* ordered Cd$_{0.25}$Zn$_{0.75}$S in P3m1, no. 156: PBEsol m$_{e}$* 0.16 mₑ
* Rb$_{4}$Pd$_{3}$Ni$_{3}$S$_{8}$ in C2, no. 5, (001) biaxial strain, ε = +1%: r²SCAN+rVV10 m$_{e}$* 1.04 mₑ
* ordered MoS$_{1.75}$Se$_{0.25}$ in P3m1, no. 156, under biaxial strain of -1.5% in the (0001) plane, other dimensions fixed: PBE+D3(BJ) m$_{e}$* 0.57 mₑ
* Cs$_{2}$PdC$_{2}$ in P$\bar{3}$m1, no. 164: PBEsol m$_{e}$* 0.45 mₑ
* Sr$_{2}$CaHf$_{2}$O$_{7}$ in I4mm, no. 107, 4.5 GPa: r²SCAN m$_{e}$* 0.51 mₑ
* high quartz (silica), 4 GPa: MS2 m$_{e}$* 0.52 mₑ [experimental value: SiO2 (amorphous): electron mass 0.5 m_e (film, tunnelling effective mass, thermally grown thin oxide, Fowler-Nordheim tunnelling)]
* ordered GaSe$_{0.5}$S$_{0.5}$, sheet: PBE m$_{e}$* 0.19 mₑ
* YLuAl₂O₆ (yttrium lutetium aluminum oxide) in No. 146: LAK m$_{e}$* 0.53 mₑ
* ordered W$_{0.75}$Mo$_{0.25}$S$_{1.25}$Se$_{0.75}$ in Pm, no. 6: GLLB-SC (remark: doubtful) m$_{e}$* 0.78 mₑ
* indium monosulfide in P6$_{3}$mc, no. 186: PBEsol+D3(BJ) m$_{e}$* 0.12 mₑ [experimental value: InS (orthorhombic, Pnnm): electron mass 0.4 m_e]
* wurtzite GaP in P63mc, -1% biaxial strain in the (0001) plane: PBE+D4 m$_{e}$* 0.33 mₑ [experimental value: GaP (F-43m): electron mass 0.25 m_e (n-type, cyclotron mass, B along [100], pulsed-field cyclotron resonance)]
* aluminum tantalate in C2/m, no. 12, (001) biaxial strain, ε = -1.2%: PBE m$_{e}$* 1.21 mₑ